First-principles data

| Formula | Case | Method | Remark | Result |
|---|---|---|---|---|
| an extra F atom in amorphous Ta36Si14N50 | in one cell, at the highest saddle of the easiest endless path, with nearby atoms Ta 2.05, Si 2.09, Ta 2.09, N 2.27, N 2.31, Ta 2.55 Å away | r²SCAN | a learned potential made the glass | imaginary vibrational frequency of F in the fixed host (lowest of three modes) 126 cm⁻¹; frozen-host F vibrational frequency ν2 (second of three in ascending order) 373 cm^-1; frequency of the highest of three localized F vibrations with the host held fixed 607 cm^-1 |
| an extra F atom in amorphous TiSi | in one cell, at the highest saddle of the easiest endless path, with nearby atoms Si 1.93, Ti 2.13, Ti 2.37, Ti 2.54 Å away | r²SCAN | a learned potential made the glass | imaginary vibrational frequency of F in the fixed host (lowest of three modes) 129 cm⁻¹; frozen-host F vibrational frequency ν2 (second of three in ascending order) 216 cm^-1; frequency of the highest of three localized F vibrations with the host held fixed 281 cm^-1 |
| one additional F atom incorporated in an amorphous Mo2C matrix | in one cell, at the highest saddle of the easiest endless path, with nearby atoms Mo 2.04, Mo 2.06, Mo 2.24, Mo 2.36, Mo 2.49 Å away | r²SCAN | a learned potential made the glass | imaginary vibrational frequency of F in the fixed host (lowest of three modes) 126 cm⁻¹; frozen-host F vibrational frequency ν2 (second of three in ascending order) 371 cm^-1; frequency of the highest of three localized F vibrations with the host held fixed 593 cm^-1 |
| F* on Al/Ir-terminated IrAl(110) | F at its most stable site, 2.0 atoms/nm² | rev-vdW-DF2 | has an imaginary mode, so a lower structure may lie near | imaginary vibrational frequency of F in the fixed host (lowest of three modes) 108 cm⁻¹; wavenumber ν̃ of the second highest of three localised fluorine vibrations in a static lattice 34 cm^-1; frequency ν of the stiffest of the three localized F modes with the host held fixed 564 cm^-1 |